wurtzite Al0.75Sc0.25N carrying Ca on the cation sublattice at 2.08% site occupancy and O on the anion sublattice at 2.08% site occupancy, unstressed, disorder represented by a single Al35Sc12CaN47O quasirandom cell
functional: r2SCAN
piezoelectrically stiffened longitudinal sound velocity along the c axis: 9.29 km/s

w-GaN:Nd with Nd at 16.7% of cation sites, unstressed, disorder represented by a single Ga40Nd8N48 quasirandom cell
functional: HSE06
remark: not checked against measurements
piezoelectrically stiffened longitudinal sound velocity along the c axis: 6.86 km/s

wurtzite ZnO with Mg on 66.7% of the cation sites, (0001) film at +2% biaxial strain, one quasi-random Mg32Zn16O48 cell
functional: r2SCAN+rVV10
remark: not checked against measurements
piezoelectrically stiffened longitudinal sound velocity along the c axis: 6.67 km/s

Li and Ta co-doped wurtzite AlN (12.5% and 12.5% of cation sites, respectively), unstressed, disorder represented by a single Al36Li6Ta6N48 quasirandom cell
functional: HSE06
piezoelectrically stiffened longitudinal sound velocity along the c axis: 7.01 km/s

Zn and Si co-doped wurtzite AlN (16.7% and 16.7% of cation sites, respectively), (0001) film, in-plane biaxial strain -3%, a single quasi-random Al32Zn8Si8N48 configuration
functional: r2SCAN+rVV10
remark: not checked against measurements
piezoelectrically stiffened longitudinal sound velocity along the c axis: 10.93 km/s

wurtzite AlN with Mg on 16.7% of the cation sites and Hf on 16.7% of the cation sites, (0001) film at 0% biaxial strain, one quasi-random Al32Mg8Hf8N48 cell
functional: LDA
remark: not checked against measurements
piezoelectrically stiffened longitudinal sound velocity along the c axis: 7.51 km/s

wurtzite GaN carrying Mg on the cation sublattice at 8.33% site occupancy and O on the anion sublattice at 8.33% site occupancy, unstressed, disorder represented by a single Ga44Mg4N44O4 quasirandom cell
functional: r2SCAN+rVV10
remark: not checked against measurements
piezoelectrically stiffened longitudinal sound velocity along the c axis: 8.03 km/s

wurtzite AlN with Zn on 8.33% of the cation sites and Sn on 8.33% of the cation sites, stress-free, one quasi-random Al40Zn4Sn4N48 cell
functional: r2SCAN+rVV10
piezoelectrically stiffened longitudinal sound velocity along the c axis: 9.80 km/s